r²SCAN run on Cu2FeGeSe4 in I-42m finished: DOS effective mass md* of the conduction band = 3.5 m_e, conduction band effective density of states Nc at room temperature = 1.6e+20 per cm³, gap to the next-higher conduction band in the same spin channel = 0.22 eV, valence-band hole effective mass = 1.2 m_e, hole DOS mass mdh = 1.4 m_e, effective density of states in the valence band at room temperature = 4.2e+19 per cm³
r²SCAN run on PbSbO₂Br in Cmcm finished: DOS effective mass md* of the conduction band = 0.34 m_e, conduction band effective density of states Nc at room temperature = 5e+18 per cm³, energy difference between the first and second conduction bands = 0.29 eV, valence-band hole effective mass = 1.9 m_e, hole DOS mass mdh = 6.0 m_e, effective density of states in the valence band at room temperature = 3.7e+20 per cm³
r2SCAN+rVV10 run on Rb₆I₃Br₂Cl in C2/m finished: DOS effective mass md* of the conduction band = 0.37 m_e, conduction band effective density of states Nc at room temperature = 5.7e+18 per cm³, energy difference between the first and second conduction bands = 0.98 eV, valence-band hole effective mass = 4.1 m_e, hole DOS mass mdh = 5.7 m_e, effective density of states in the valence band at room temperature = 3.4e+20 per cm³
r²SCAN run on Ca₄PNBr₂ in P2/m finished: DOS effective mass md* of the conduction band = 0.66 m_e, conduction band effective density of states Nc at room temperature = 1.3e+19 per cm³, energy difference between the first and second conduction bands = 0.67 eV, valence-band hole effective mass = 1.2 m_e, hole DOS mass mdh = 3.7 m_e, effective density of states in the valence band at room temperature = 1.8e+20 per cm³
r2SCAN+rVV10 run on Rb2PdS2 in Immm finished: DOS effective mass md* of the conduction band = 3.4 m_e, conduction band effective density of states Nc at room temperature = 1.6e+20 per cm³, energy difference between the first and second conduction bands = 2.48 eV, valence-band hole effective mass = 1.5 m_e, hole DOS mass mdh = 3.7 m_e, effective density of states in the valence band at room temperature = 1.8e+20 per cm³
r²SCAN run on BaCu₂Ge₂O₇ in Pnma finished: DOS effective mass md* of the conduction band = 9.3 m_e, conduction band effective density of states Nc at room temperature = 7.1e+20 per cm³, gap to the next-higher conduction band in the same spin channel = 0.00 eV, valence-band hole effective mass = 10 m_e, hole DOS mass mdh = 14 m_e, effective density of states in the valence band at room temperature = 1.3e+21 per cm³
r2SCAN+rVV10 run on Y₂GeBr₂ in R-3m finished: DOS effective mass md* of the conduction band = 2.6 m_e, conduction band effective density of states Nc at room temperature = 1.1e+20 per cm³, energy difference between the first and second conduction bands = 2.21 eV, valence-band hole effective mass = 1.1 m_e, hole DOS mass mdh = 2.4 m_e, effective density of states in the valence band at room temperature = 9.5e+19 per cm³
r2SCAN+rVV10 run on C₁₃H₁₄N₄O₄ in P-1 finished: DOS effective mass md* of the conduction band = 8.1 m_e, conduction band effective density of states Nc at room temperature = 5.8e+20 per cm³, energy difference between the first and second conduction bands = 0.10 eV, valence-band hole effective mass = 10 m_e, hole DOS mass mdh = 7.8 m_e, effective density of states in the valence band at room temperature = 5.5e+20 per cm³